Simulation summary

Cu2Ag6Zn3Si2 (P4/mmm) was studied in DFT-r2SCAN, where its computed band gap equals 0.00 eV.
The (100) facet of Fe2NiPd (P4/mmm) was studied in DFT-r2SCAN, where its surface energy per unit area equals 2.24 J/m².
AlCH (P4/nmm) was studied in r2SCAN+rVV10, where its E_f equals -0.10 eV/atom.
TiV2O7 (R-3) was studied in r2SCAN+U+rVV10, where its computed band gap equals 2.63 eV.
Within DFT-r2SCAN, YMg3Rh (P21/m) is found to have a bulk modulus K of 56 GPa.
Within DFT-r2SCAN, Sc3TaN4 (Pm-3m) is found to have a G-modulus of 191 GPa and a Young's modulus E of 457 GPa.
ordered Hg0.5Cd0.5S (I-42d) was studied in r2SCAN+rVV10, where its computed band gap equals 0.61 eV.
W2SiSe2S4 (P-3m1) was studied in optB86b-vdW, where its magnetic moment per atom equals 0.00 μB/atom.
Within anisotropic Eliashberg theory in r2SCAN, NdZn2Si2 (I4/mmm) is found to have a Tc (anisotropic Eliashberg, r2SCAN) of 1.0 K.
Within DFT-r2SCAN, BeAl2GeAs4 (I-42m) is found to have a G-modulus of 50 GPa and a Young's modulus E of 123 GPa.
Within r2SCAN, harmonic, NiMn4N5 (I4/m) is found to have a min ω_opt(Γ) (r2SCAN, < 0 if imaginary) of 193 cm^-1, a highest Γ-point phonon frequency without LO-TO splitting (r2SCAN) of 522 cm^-1, a lowest r2SCAN phonon frequency at zone-boundary points q = G/2 (negative if imaginary) of 137 cm^-1, a wavenumber of the largest imaginary mode at the r²SCAN level (written as negative, 0 if absent) of 0 cm^-1, a phonon cutoff frequency from r2SCAN of 548 cm^-1 and a mean phonon wavenumber at the r²SCAN level of 326 cm^-1.
Within r2SCAN+rVV10, NaMgPdAgSb2 (R3m) is found to have a width of the transparency window above the lowest plasmon of 0.31 eV, a hyperbolic bandwidth of 0.00 eV, a CIE 1976 a,b chroma of 55, a L* of 58, a CIE a* of 53 and a colour coordinate b* of 14.
Within r2SCAN+rVV10, TlBiTe2 (Fd-3m) is found to have a static k value of 121.6.
Within r2SCAN+rVV10, the (010) surface of IrPSe (Pca21) is found to have an IP of 5.63 eV.
Within r2SCAN+U, ZnNi4O5 (I4/m) is found to have a G-modulus of 101 GPa and a Young's modulus E of 260 GPa.
BaPd2Al2 (P4/nmm) was studied in DFT-r2SCAN, where its mean interband contribution to Im ε between 800 and 2500 nm equals 41.0, its mean absorption cross section per unit volume of a small sphere in water at wavelengths from 700 to 1350 nm equals 4.0 μm² per μm³ and its mean absorption cross section per unit volume of a small sphere in water at wavelengths from 400 to 700 nm equals 35.8 μm² per μm³.
Sr2Sb2O5 (P21/m) (temperature: 300) was studied in Boltzmann equation in the hybrid HSE06, where its average lattice thermal conductivity at 300 K from the Boltzmann transport equation (HSE06) equals 2.57 W/(m·K), its lattice thermal conductivity along the least conductive direction at 300 K (BTE, HSE06) equals 1.14 W/(m·K), its lattice thermal conductivity anisotropy ratio κ_max/κ_min at 300 K (BTE, HSE06) equals 3.11, its mean relative phonon linewidth at 300 K (HSE06) equals 3.0 % and its wave-like tunneling fraction of κL at 300 K from the Boltzmann transport equation with HSE06 equals 8.75 %.
Within r2SCAN+rVV10, CsGe2I5 (C2/m) is found to have a magnetic moment per atom of 0.00 μB/atom.
Within DFT-r2SCAN, Mg3Hf5N8 (R-3m) is found to have a width of the transparency window above the lowest plasmon of 1.27 eV, a hyperbolic bandwidth of 0.00 eV, a CIE 1976 a,b chroma of 31, a L* of 30, a CIE a* of 19 and a colour coordinate b* of -25.
CsBa5Ta4Nb2O18 (Pmmm) was studied in DFT-PBEsol, where its E_f equals -2.93 eV/atom.
Li3SnTe (P4/nmm) (wavelength: 555, thickness: 200) was studied in PBEsol, for the best-conducting or the mean polarisation, where its photon energy at which the interband ε2 reaches 1 for the best-conducting or the mean polarization equals 0.64 eV.
Within DFT-r2SCAN, CoFe2TeSe2 (Pmmn) is found to have a computed band gap of 0.63 eV.
Within DFT-r2SCAN, the (10-10) surface of Os2B (P63/mmc) is found to have a workfunction of 5.07 eV.
CuTi6Nb3O20 (P2/c) (treated as non-magnetic) was studied in DFT-HSE06, where its computed smallest direct gap equals 1.56 eV and its density ρ equals 4.92 g cm⁻³.